According to LDA, ordered Sn₀.₂₅Si₀.₇₅C (P4̄3m, cubic) has a K_0 of 203 GPa.

According to PBE, ordered Zr₀.₅Ti₀.₅N (P4/mmm, tetragonal) has an atomic volume of 11 Å^3/atom.

According to PBE, a F dopant on an O site (F_O) (5-fold site) in Ti₄O₅ (I4/m, tetragonal) (substitution level 1/20) has a D(E) averaged from about 0.4 eV below to about 0.4 eV above E_F of 0.443 states/eV per atom.

According to PW91, MgCu₂O₃(100) (Pmmn, orthorhombic) (8.1 Å slab) (remark: doubtful: it includes the strain energy of another functional's geometry) has a γ_surf of 0.9 J m⁻².